First-principles data

RuCl2(CO)3 adsorbed on Ru/Si-terminated CsCl-type RuSi(110)
functional: r²SCAN+rVV10//rev-vdW-DF2
remark: the same calculation in rev-vdW-DF2 missed its lab check on binding energies
harmonic Gibbs free energy of adsorption at 10 Pa and 200 °C: -1.94 eV
harmonic Gibbs free energy of adsorption at 10 Pa and 300 °C: -1.65 eV
harmonic Gibbs free energy of adsorption at 10 Pa and 400 °C: -1.36 eV

atomic F on the mixed Al/Ni-terminated NiAl(110) surface
functional: rev-vdW-DF2
remark: this method missed its lab check on binding energies
harmonic Gibbs free energy of adsorption at 10 Pa and 200 °C: -3.92 eV
harmonic Gibbs free energy of adsorption at 10 Pa and 300 °C: -3.72 eV
harmonic Gibbs free energy of adsorption at 10 Pa and 400 °C: -3.52 eV

Al(CH3CH(CH2)CH3)2(CH2CHCH2) adsorbed on Al/Rh-terminated RhAl(110)
functional: rev-vdW-DF2
remark: this method missed its lab check on binding energies; a bond is so stretched that an adsorbate may be little more than its pieces
harmonic Gibbs free energy of adsorption at 10 Pa and 200 °C: -1.22 eV
harmonic Gibbs free energy of adsorption at 10 Pa and 300 °C: -0.91 eV
harmonic Gibbs free energy of adsorption at 10 Pa and 400 °C: -0.61 eV

Si3H8 adsorbed on Si-terminated MnP-type RhSi(011) (axes b < a < c)
functional: rev-vdW-DF2
remark: this method missed its lab check on binding energies; some starts fell apart, so it may be short-lived
harmonic Gibbs free energy of adsorption at 10 Pa and 200 °C: 0.30 eV
harmonic Gibbs free energy of adsorption at 10 Pa and 300 °C: 0.61 eV
harmonic Gibbs free energy of adsorption at 10 Pa and 400 °C: 0.91 eV

atomic Cl on the mixed Al/Sc-terminated Al3Sc(111) surface
functional: r²SCAN+rVV10//rev-vdW-DF2
remark: the same calculation in rev-vdW-DF2 missed its lab check on binding energies
harmonic Gibbs free energy of adsorption at 10 Pa and 200 °C: -3.10 eV
harmonic Gibbs free energy of adsorption at 10 Pa and 300 °C: -2.90 eV
harmonic Gibbs free energy of adsorption at 10 Pa and 400 °C: -2.70 eV

HBr adsorbate on NbSi2(10-12), Si-terminated
functional: rev-vdW-DF2
remark: this method missed its lab check on binding energies
harmonic Gibbs free energy of adsorption at 10 Pa and 200 °C: 0.75 eV
harmonic Gibbs free energy of adsorption at 10 Pa and 300 °C: 0.95 eV
harmonic Gibbs free energy of adsorption at 10 Pa and 400 °C: 1.15 eV

SiI3N(CH3)2 adsorbed on Si-terminated TaSi2(10-12)
functional: r²SCAN+rVV10//rev-vdW-DF2
remark: the same calculation in rev-vdW-DF2 missed its lab check on binding energies
harmonic Gibbs free energy of adsorption at 10 Pa and 200 °C: 0.55 eV
harmonic Gibbs free energy of adsorption at 10 Pa and 300 °C: 0.85 eV
harmonic Gibbs free energy of adsorption at 10 Pa and 400 °C: 1.15 eV

MoI3* on tetragonal MoSi2(110) (Mo/Si termination)
functional: optB88-vdW//rev-vdW-DF2
remark: the same calculation in rev-vdW-DF2 missed its lab check on binding energies
harmonic Gibbs free energy of adsorption at 10 Pa and 200 °C: -4.16 eV
harmonic Gibbs free energy of adsorption at 10 Pa and 300 °C: -3.86 eV
harmonic Gibbs free energy of adsorption at 10 Pa and 400 °C: -3.56 eV

AlH3(N(CH3)3) adsorbed on Rh(111)
functional: rev-vdW-DF2
remark: this method missed its lab check on binding energies
harmonic Gibbs free energy of adsorption at 10 Pa and 200 °C: -2.72 eV
harmonic Gibbs free energy of adsorption at 10 Pa and 300 °C: -2.46 eV
harmonic Gibbs free energy of adsorption at 10 Pa and 400 °C: -2.20 eV

cyclo[CH2CH2CH2CH2CH2CH2] adsorbed on Ru(10-15)
functional: r²SCAN+rVV10//rev-vdW-DF2
remark: the same calculation in rev-vdW-DF2 missed its lab check on binding energies
harmonic Gibbs free energy of adsorption at 10 Pa and 200 °C: 0.05 eV
harmonic Gibbs free energy of adsorption at 10 Pa and 300 °C: 0.28 eV
harmonic Gibbs free energy of adsorption at 10 Pa and 400 °C: 0.51 eV

CH3C(CH3)NH on the Co/Si-terminated (100) surface of CoSi
functional: rev-vdW-DF2
remark: this method missed its lab check on binding energies
harmonic Gibbs free energy of adsorption at 10 Pa and 200 °C: -0.30 eV
harmonic Gibbs free energy of adsorption at 10 Pa and 300 °C: -0.01 eV
harmonic Gibbs free energy of adsorption at 10 Pa and 400 °C: 0.27 eV

adsorbed HCN on Al-terminated θ-CuAl2(001)
functional: optB88-vdW//rev-vdW-DF2
remark: the same calculation in rev-vdW-DF2 missed its lab check on binding energies; the surface itself rearranges
harmonic Gibbs free energy of adsorption at 10 Pa and 200 °C: -0.60 eV
harmonic Gibbs free energy of adsorption at 10 Pa and 300 °C: -0.33 eV
harmonic Gibbs free energy of adsorption at 10 Pa and 400 °C: -0.08 eV

cyclo-CH2CH2CH2CH2CH2CH2 adsorbed on W(110)
functional: optB88-vdW//rev-vdW-DF2
remark: the same calculation in rev-vdW-DF2 missed its lab check on binding energies
harmonic Gibbs free energy of adsorption at 10 Pa and 200 °C: 0.35 eV
harmonic Gibbs free energy of adsorption at 10 Pa and 300 °C: 0.58 eV
harmonic Gibbs free energy of adsorption at 10 Pa and 400 °C: 0.80 eV

MoH2Cp2 adsorbed on Mo(110)
functional: optB88-vdW//rev-vdW-DF2
remark: the same calculation in rev-vdW-DF2 missed its lab check on binding energies; some starts fell apart, so it may be short-lived
harmonic Gibbs free energy of adsorption at 10 Pa and 200 °C: -1.54 eV
harmonic Gibbs free energy of adsorption at 10 Pa and 300 °C: -1.25 eV
harmonic Gibbs free energy of adsorption at 10 Pa and 400 °C: -0.96 eV

CH3C(CH2)CH3 adsorbate on RuAl(100), Al-terminated
functional: rev-vdW-DF2
remark: this method missed its lab check on binding energies
harmonic Gibbs free energy of adsorption at 10 Pa and 200 °C: 0.44 eV
harmonic Gibbs free energy of adsorption at 10 Pa and 300 °C: 0.71 eV
harmonic Gibbs free energy of adsorption at 10 Pa and 400 °C: 0.97 eV

NH3 on the Al/Co-terminated (110) surface of CoAl
functional: optB88-vdW//rev-vdW-DF2
remark: the same calculation in rev-vdW-DF2 missed its lab check on binding energies
harmonic Gibbs free energy of adsorption at 10 Pa and 200 °C: 0.24 eV
harmonic Gibbs free energy of adsorption at 10 Pa and 300 °C: 0.46 eV
harmonic Gibbs free energy of adsorption at 10 Pa and 400 °C: 0.68 eV

cyclo-CH2CH2CH2CH2CH2CH2 adsorbed on Ir(111)
functional: rev-vdW-DF2
remark: this method missed its lab check on binding energies
harmonic Gibbs free energy of adsorption at 10 Pa and 200 °C: 0.36 eV
harmonic Gibbs free energy of adsorption at 10 Pa and 300 °C: 0.60 eV
harmonic Gibbs free energy of adsorption at 10 Pa and 400 °C: 0.83 eV

Zn(C2H5)(dmap) adsorbed on Cu(111), dmap: 1-dimethylamino-2-propoxide
functional: optB88-vdW//rev-vdW-DF2
remark: the same calculation in rev-vdW-DF2 missed its lab check on binding energies
harmonic Gibbs free energy of adsorption at 10 Pa and 200 °C: -0.30 eV
harmonic Gibbs free energy of adsorption at 10 Pa and 300 °C: -0.02 eV
harmonic Gibbs free energy of adsorption at 10 Pa and 400 °C: 0.25 eV

Ni(EtCp)2 adsorbed on Ni/Si-terminated NiSi(111)
functional: optB88-vdW//rev-vdW-DF2
remark: the same calculation in rev-vdW-DF2 missed its lab check on binding energies
harmonic Gibbs free energy of adsorption at 10 Pa and 200 °C: -0.58 eV
harmonic Gibbs free energy of adsorption at 10 Pa and 300 °C: -0.24 eV
harmonic Gibbs free energy of adsorption at 10 Pa and 400 °C: 0.09 eV

PF3 adsorbate on NiSi2(111), Si-terminated
functional: rev-vdW-DF2
remark: this method missed its lab check on binding energies
harmonic Gibbs free energy of adsorption at 10 Pa and 200 °C: 0.84 eV
harmonic Gibbs free energy of adsorption at 10 Pa and 300 °C: 1.06 eV
harmonic Gibbs free energy of adsorption at 10 Pa and 400 °C: 1.28 eV

Al(N(CH3)2)(CH3)2 adsorbed on Al-terminated Al3Ti(110)
functional: rev-vdW-DF2
remark: this method missed its lab check on binding energies; some starts fell apart, so it may be short-lived
harmonic Gibbs free energy of adsorption at 10 Pa and 200 °C: -0.15 eV
harmonic Gibbs free energy of adsorption at 10 Pa and 300 °C: 0.16 eV
harmonic Gibbs free energy of adsorption at 10 Pa and 400 °C: 0.46 eV

cyclic surface species [CH2CH2CH2CH2CHCH] on the Si termination of Mo5Si3(110)
functional: r²SCAN+rVV10//rev-vdW-DF2
remark: the same calculation in rev-vdW-DF2 missed its lab check on binding energies
harmonic Gibbs free energy of adsorption at 10 Pa and 200 °C: -0.23 eV
harmonic Gibbs free energy of adsorption at 10 Pa and 300 °C: 0.05 eV
harmonic Gibbs free energy of adsorption at 10 Pa and 400 °C: 0.33 eV

Ni(111) with adsorbed SiH2(CH3)2
functional: rev-vdW-DF2
remark: this method missed its lab check on binding energies; some starts fell apart, so it may be short-lived
harmonic Gibbs free energy of adsorption at 10 Pa and 200 °C: 0.76 eV
harmonic Gibbs free energy of adsorption at 10 Pa and 300 °C: 0.97 eV
harmonic Gibbs free energy of adsorption at 10 Pa and 400 °C: 1.18 eV

SiClF3 on the Si-terminated (021) facet of TiSi2 in the C49 structure (axis convention a < c < b)
functional: optB88-vdW//rev-vdW-DF2
remark: the same calculation in rev-vdW-DF2 missed its lab check on binding energies
harmonic Gibbs free energy of adsorption at 10 Pa and 200 °C: 0.84 eV
harmonic Gibbs free energy of adsorption at 10 Pa and 300 °C: 1.07 eV
harmonic Gibbs free energy of adsorption at 10 Pa and 400 °C: 1.29 eV